Simulation summary

| Compound | System | Functional | Remark | Maximum O displacement from the ideal position [Å] |
|---|---|---|---|---|
| Sr-site-substituted SrTiO3 in the perovskite structure (1 Ba per 4 f.u.) | (001) film at +3% biaxial strain, space group Pmm2 | r2SCAN+rVV10 | not checked against measurements; for one orientation of the dopants; its symmetry isn't settled | 0.06 |